A free-standing 2D crystal of ordered FeS0.5Se0.5 [P4mm] (1 layer) was studied in LDA (remark: doubtful: it includes the strain energy of another functional's geometry), where its formation energy equals -0.5 eV per atom.
Within LDA, Ga3In2AlN6 [C2/m] (remark: doubtful: it includes the strain energy of another functional's geometry) is found to have a formation energy of -0.4 eV per atom.
Within PBE+D3(BJ), MoZrS4 [Pmmn] is found to have a formation energy of -1.1 eV per atom.
RuLuB4 [Pbam] was studied in r2SCAN, where its formation energy equals -0.7 eV per atom.
ZnTe was studied in r2SCAN (remark: doubtful: it includes the strain energy of another functional's geometry), where its formation energy equals -0.5 eV per atom. Measurements on ZnTe (F-43m) find a formation enthalpy of -28.1 kcal/mol (298 K).
A free-standing 2D crystal of MoW2Nb2S10 [Cm] (1 layer) was studied in r2SCAN+D3(BJ), where its formation energy equals -1.0 eV per atom.
Within PBE+D3(BJ), a free-standing 2D crystal of Ta2PdS3Se3 [Cm] (1 layer) is found to have a formation energy of -0.7 eV per atom.
Within rSCAN, ordered LiFeP0.5As0.5 [P4mm] (remark: doubtful: it includes the strain energy of another functional's geometry) is found to have a formation energy of -0.5 eV per atom.
ordered Zn0.5Cd1.5SnO4 [Pm] was studied in PBEsol, where its formation energy equals -1.4 eV per atom.
Within r2SCAN+rVV10, BiSbSeTe2 [C2/m] (remark: doubtful: it includes the strain energy of another functional's geometry) is found to have a formation energy of -0.3 eV per atom.
Zn2NiPt [Pmmm] was studied in PBEsol, where its formation energy equals -0.4 eV per atom.
ordered Ga0.5Al0.375In0.125P [Pm] was studied in PBE (remark: doubtful: it includes the strain energy of another functional's geometry), where its formation energy equals -0.5 eV per atom.